With DFT-r2SCAN, we obtain for an electron trapped by its own lattice distortion in double perovskite strontium aluminum niobate a polaron self-trapping energy of 0.37 eV, an energy level below the conduction band minimum of 1.26 eV and a distortion energy E_dist of 0.89 eV.

With RPA+ on HSE06's orbitals, we obtain for Cl migration by the interstitial mechanism in BN (zinc-blende, charge -1) (remark: The final single points moved r2SCAN's barrier by +0.13 eV, so it depends on the k-points, or on which electronic state a run finds; At the highest saddle the closed shell isn't the lowest electronic state; If the spin changes on the way, to 2 unpaired electrons, the barrier in r2SCAN in the smaller cell could be as low as 2.69 eV; this method missed its lab check) an activation energy for 3D migration of 2.99 eV.